Calculated properties

formula	space group	functional	shear modulus [GPa]	Young's modulus [GPa]	Poisson ratio	density [g/cm³]	hydrostatic bulk modulus [GPa]	universal anisotropy index
FeTaO4	C2/m, #12	r²SCAN+U	65.0	175	0.34	6.51	187	0.68
Y2PdSn3	Cm	DFT (r2SCAN)	26.3	71.0	0.35	7.32	76.4	1.8